First-principles data

Within r2SCAN+rVV10 on rescaled rev-vdW-DF2 geometries, Sc in place of one Rh atom in the top plane of the Rh(110) surface (remark: the same calculation in rev-vdW-DF2 missed its lab check on pure metals; reference state: run without spin, though it may be magnetic) is found to have a segregation energy (from the like site 5.2 Å deep, negative if this site is favored) of -0.95 eV. Within r2SCAN+rVV10 on rescaled rev-vdW-DF2 geometries, S in place of one Ti atom 1.3 Å below the Si-terminated C49-TiSi2(021) surface (axes a < c < b, S relaxes off the site) (remark: the same calculation in rev-vdW-DF2 missed its lab check on pure metals; the real surface would probably be partly covered by its own adatoms; metastable, as the impurity lies lower away from the site; reference state: metastable, as a structure with a displaced host atom lies lower) is found to have a segregation energy (from the like site 4.5 Å deep, negative if this site is favored) of -1.93 eV. Within PBEsol on r2SCAN geometries, substitutional Zr on the Pt site at the maximum of the generalized stacking fault energy (GSFE) curve for 1/6[11-2] slip on the (111) plane in Pt [Fm-3m] (remark: not checked against measurements) is found to have a segregation energy (on the site nearest the fault plane, negative if bound) of -0.139 eV and a segregation energy (on the lowest site near the fault, negative if bound) of -0.147 eV. O on S's site at the intrinsic stacking fault on (111) in ZnS [F-43m] (charge 0) was studied in PBEsol on r2SCAN geometries (remark: not checked against measurements), where its segregation energy (on the site nearest the fault plane, negative if bound) equals 0.004 eV and its segregation energy (on the lowest site near the fault, negative if bound) equals -0.004 eV. Within HSE06 on r2SCAN geometries, V on Si's site at the coherent twin boundary on (111) in Si [Fd-3m] (charge +1) (remark: not checked against measurements; the cell has little or no gap; the charge may not stay on the guest; the cell has no gap, so the charge may not stay on the guest) is found to have a segregation energy (on the site nearest the fault plane, negative if bound) of 0.012 eV and a segregation energy (on the lowest site near the fault, negative if bound) of -0.019 eV. Within PBEsol on rescaled r2SCAN geometries (VASP), S substituting for Au at an intrinsic stacking fault (ISF) on (111) in Au [Fm-3m] (remark: not checked against measurements; a lower structure may be missing) is found to have a segregation energy (on the site nearest the fault plane, negative if bound) of -0.047 eV. Within BEEF-vdW on rescaled rev-vdW-DF2 geometries, Hf in place of one Sc atom 2.6 Å below the Sc-terminated ScSi(010) surface (axes c < a < b) (remark: the same calculation in rev-vdW-DF2 missed its lab check on pure metals; reference state: run without spin, though it may be magnetic) is found to have a segregation energy (from the like site 4.8 Å deep, negative if this site is favored) of 0.02 eV. Au solute atom at an Ti lattice site near the I2 SF on (0001) of Ti [P6$_3$/mmc] was studied in DFT (r2SCAN) (remark: not checked against measurements; this method probably overstates the magnetism), where its segregation energy (on the site nearest the fault plane, negative if bound) equals -0.325 eV. O substituting for Ge at an intrinsic stacking fault (ISF) on (111) in Ge [Fd-3m] (q = 0) was studied in PBEsol on rescaled r2SCAN geometries (VASP) (remark: not checked against measurements), where its segregation energy (on the site nearest the fault plane, negative if bound) equals -0.162 eV.